Calculated properties

With HISS, we obtain for ZnInAsTe (R3m) a theoretical bandgap energy E$_g$ from HISS of 1.24 eV and a theoretical HISS minimum direct gap minus fundamental gap of 0.00 eV.